Calculated properties

With PET-OMat-S (machine-learned potential), we obtain for CdNa2STe (11-20) (space group P3m1, trigonal) (film thickness 6.8 Å) a surface energy per unit area of 0.32 J m-2. With r2SCAN meta-GGA, we obtain for Hg2MgTe3 (010) (space group Imm2, orthorhombic) (film thickness 13.8 Å) a surface energy per unit area of 0.15 J m-2. Calculations on the (110) surface of Sc5Ir4Pd (space group P4/mmm) (4.5 Å film) with BEEF-vdW (remark: doubtful: it includes the strain energy of another functional's geometry) yield a surface energy per unit area of 1.58 J m-2. With PET-OMat-S (machine-learned potential), we obtain for the (110) surface of Ni4AgAl5 (space group P4/mmm) (8.1 Å film) a surface energy per unit area of 1.35 J m-2. With DFT (PBEsol), we obtain for ditungsten boride (101) (space group I4/mcm, tetragonal) (film thickness 5.4 Å) a surface energy per unit area of 3.71 J m-2. With HSE06 hybrid DFT, we obtain for magnesium germanium nitride (010) (space group P2_1/c, monoclinic) (film thickness 9.8 Å) a surface energy per unit area of 1.53 J m-2. With r2SCAN+SOC, we obtain for the (001) surface of SrY2F8 (space group C2) (5.1 Å film) (remark: doubtful: it includes the strain energy of another functional's geometry) a surface energy per unit area of 0.60 J m-2. Calculations on the (001) surface of CaGeO3 perovskite (space group Pnma) (5.3 Å film) with SCAN+rVV10 (remark: doubtful: it includes the strain energy of another functional's geometry) yield a surface energy per unit area of 1.25 J m-2.